According to r²SCAN, K$_{3}$Os$_{2}$O$_{7}$ [#139] has a bulk elastic modulus of 113 GPa.
At the r²SCAN level, Pd$_{4}$CuHg$_{2}$Sn [#65] shows a calculated bandgap energy of 0.00 eV.
At the r2SCAN+U level, CrCsO2 [No. 122] shows a max. atomic moment of 2.40 Bohr magnetons, a magnetization of 0.48 T, an absolute spin polarisation at the Fermi level of 100 % and an energy by which FM order is favored over the best competing order of 33 meV per magnetic atom.
At the PBE level, U$_{2}$As$_{3}$ [#62] shows a ρ of 10.19 g cm⁻³, a decomposition energy ΔE$_{d}$ (compound minus competing phases) of 112 meV atom⁻¹, a cohesive energy of 4.91 eV atom⁻¹ and a N(E$_{F}$) of 1.76 per eV per atom.